Computed values

formula & space group & system & functional & result \\
\hline
Ti₂Ga₃ & P4/m & (1 1 0) slab, thickness t = 17.6 Å & DFT-r2SCAN & average DOS within approximately ±0.2 eV of the Fermi level 0.622 states/eV per atom \\
Ca & - & film with its surfaces parallel to the (0001) planes, roughly 13 angstroms thick & DFT-HSE06 & work function φ 3.2 eV \\
HfNbIn & I4mm & (1 1 0) slab, thickness t = 12.5 Å & DFT-r2SCAN & work function φ 4.5 eV \\
Sb₂AsS₂ & C2/m & arsenic-site gallium, doped with 10% gallium & rVV10 & average DOS within approximately ±0.4 eV of the Fermi level 0.052 states/eV per atom \\
CuO₂Br & R-3m & (11-20) slab, thickness t = 7.9 Å & DFT-r2SCAN & magnetization M 0.3 μ_B/atom \\
CaSn₄O₉ & C2 & - & DFT-HSE06 & average volume per atom 15 Å3/atom \\
Zr3Ni2Si4 & C2/m & - & rMS-RPBEl & average DOS within approximately ±0.4 eV of the Fermi level 0.391 states/eV per atom \\
In5AlP6 & Pmm2 & neutral Al-on-In antisite (site 3 of 3), 24-atom cell, from the pure elements & SevenNet-l3i5 (machine-learned potential) & E_form -0.7 eV \\